Calculated properties

trigonal Zn2SeTe (space group P3m1)
functional: DFT-PBEsol
wavenumber of the lowest-lying optical phonon at the Brillouin zone centre (negative if imaginary): 41.39 cm^-1
Tr(κL)/3 at 300 K: 10.19 W m-1 K-1
phonon thermal conductivity perpendicular to the c-axis at 300 K: 10.44 W m-1 K-1
lattice thermal conductivity κL along c at 300 K: 9.690 W m-1 K-1
mean κ_lat of the monoisotopic crystal at T = 300 K: 10.63 W m-1 K-1